MACE-MPA-0 (machine-learned potential) predicts that Bi replacing Si (site 1 of 2) in Hf1 O8 Si2 Zr1 (I-4m2) (1 out of 6) has a substitution energy E_sub of 8.60 eV.

DFT (PBE) predicts that N replacing S in Mg4 S1 Se1 Te2 (Amm2) (1 out of 4) (remark: doubtful: it includes the strain energy of another functional's geometry) has a substitution energy E_sub of 3.34 eV.

DFT (PBE) gives Si substituting for Al in InAlBi2 (P-4m2) (1 in 8) (remark: doubtful: it includes the strain energy of another functional's geometry) a substitution energy E_sub of 0.79 eV.

SevenNet-0+D3(BJ) (machine-learned potential) gives O replacing N (site 3 of 8) in Ge1 N4 Si2 (Pm) (1 out of 16) a substitution energy E_sub of -1.32 eV.